Computed values

| Formula | Space group | Case | Theory | Remark | Result |
|---|---|---|---|---|---|
| LiGaS2 | P3m1 | neutral S vacancy (next to 1 Ga and 3 Li), 36-atom cell | GGA-PBEsol | - | mean radial shift ⟨Δr⟩ of the defect's first neighbours (negative if inward) -0.131 angstrom; maximum host-atom displacement 0.541 angstrom |
| 4H-PbI2 | - | bismuth replacing lead (Bi_Pb), 1 of 8 replaced | PBE+D3(BJ) | doubtful: the moment doesn't fit the electron count, so bands are partly filled on this k-mesh | total spin moment m_s of the cell 0.556 Bohr magnetons; largest local magnetic moment (spin contribution) 0.176 Bohr magnetons |
| tetragonal Ga2AlAs2Sb (100) | I-4m2 | 4.2 Å thin film | vdW-DF-cx | - | electron affinity χ 3.75 eV |
| tetragonal ordered Sn0.125Si0.375Ge0.5 | I-42m | neutral interstitial germanium (Ge_i), 32-atom host supercell, chemical potentials taken from the elemental phases | r²SCAN | - | E_f 4.14 eV |